First-principles data

trigonal CaK2Ge2Te2O12 in P-3; r2SCAN; principal EFG component Vzz at K -6.61 10²¹ V/m²; field-gradient asymmetry (Vxx − Vyy)/Vzz at the K nucleus 0.00; ³⁹K quadrupole resonance frequency ν_NQR 4.82 MHz; ³⁹K quadrupole coupling constant CQ 9.64 MHz
cubic lead magnesium rhenium oxide (Pb2MgReO6) in Fm-3m; r2SCAN; computed bandgap energy 0.0 eV
rhombohedral strontium titanium fluoride (SrTiF6) in R-3; r2SCAN; computed bandgap energy 5.1 eV
monoclinic GaZnAsTe in Cc; HSE06; computed bandgap energy 1.6 eV
AlGeTe in R-3m; r2SCAN+D4; mean atomic volume 28 Å³ per atom
monoclinic NaBrO2 in P2_1/c; r2SCAN; total magnetic moment per atom 0.0 Bohr magnetons per atom
CsHI2Cl2 in C2/m; vdW-DF-cx; total magnetic moment per atom 0.0 Bohr magnetons per atom
Ac4Pd11Au in I4/mmm; r2SCAN; heat of formation -0.7 eV/atom
cubic intermetallic Tl3Pb in Pm-3m; r2SCAN; D_calc 11.30 g/cm3; energy above the lowest-energy combination of other phases 10 meV atom⁻¹; atomisation energy per atom 2.26 eV/atom; electronic DOS g(EF) 0.33 per eV per atom
cubic calcium iridium chloride (Ca3IrCl3) in Pm-3m; r2SCAN+rVV10; mean atomic volume 25 Å³ per atom
trigonal calcium nickel arsenide (Ca6Ni2As) in P-3m1; r2SCAN; D_calc 2.42 g/cm3; atomisation energy per atom 3.09 eV/atom
orthorhombic neodymium titanium oxide (Nd2Ti3O9) in Pnma; r2SCAN; D_calc 5.59 g/cm3; energy above the lowest-energy combination of other phases 44 meV atom⁻¹
orthorhombic silver aluminum sulfide (AgAlS2) in Ibam; r2SCAN+D4; heat of formation -0.9 eV/atom
scheelite-type VLuO4 in I4_1/a, temperature: 300; Boltzmann equation in PET-MAD, on a structure that the potential relaxed and DFT didn't; off-diagonal share of the lattice thermal conductivity at 300 K in an MLIP-based BTE calculation 7 %; τ_4ph⁻¹/τ_tot⁻¹ for heat-carrying phonons at T = 300 K (machine-learned potential, Boltzmann equation) 4 %; Λ50 at 300 K (phonon BTE, MLIP) 27.6 nm
rhombohedral potassium lanthanum titanium oxide (KLa5Ti5O18) in R3; r2SCAN; computed bandgap energy 3.1 eV
orthorhombic Ge2P2S in Cmc2_1; r2SCAN; D_calc 3.63 g/cm3; atomisation energy per atom 3.58 eV/atom
Rb2Te2 in P-62m, gap: HSE06, wavelength: 500, thickness: 500; r2SCAN+rVV10 with independent particles and HSE06's gap, where absorption reaches 1 per μm (remark: by direct transitions alone, 1.95 eV above the indirect gap); photon energy at which the absorption coefficient reaches 1 μm⁻¹ 3.13 eV
ScInS2Cl2 in Pmmn; r2SCAN; D_calc 3.31 g/cm3; energy above the lowest-energy combination of other phases 44 meV atom⁻¹; atomisation energy per atom 4.16 eV/atom
CsNaAu in Cmcm; r2SCAN; mean atomic volume 48 Å³ per atom
tetragonal intermetallic Sc2ZrIn in P4/mmm; r2SCAN; maximum atomic magnetic moment μ_max 0.83 μB; saturation magnetisation μ_0M_s 0.30 T; magnitude of the spin polarization at the Fermi level 12 %; E(lowest non-FM order) − E(FM) 16.2 meV per magnetic atom
monoclinic Ti2O5C2N2 in Cm; r2SCAN+rVV10; D_calc 2.64 g/cm3; energy above the lowest-energy combination of other phases 747 meV atom⁻¹; atomisation energy per atom 5.76 eV/atom
delafossite ScCuO2 in R-3m; HSE06; high-frequency dielectric constant ε∞ 4.64; lowest optical phonon frequency ω_opt(Γ) 140 cm^-1; highest zone-centre vibrational frequency including the LO shift 759 cm^-1
ScZrB2C in R3m; r2SCAN; mean atomic volume 11 Å³ per atom
Li2PdAl in F-43m; linear response in PBEsol; electron-phonon coupling constant 0.36